Compound, Space group, Functional, Remark, Excess enthalpy over a mechanical mixture of I4/mmm Ir4Ni5 and I4/mmm Ir4Pd5 [meV atom⁻¹]
orthorhombic Pd4NiIr4, Imm2, LDA, doubtful: it includes the strain energy of another functional's geometry, 15.62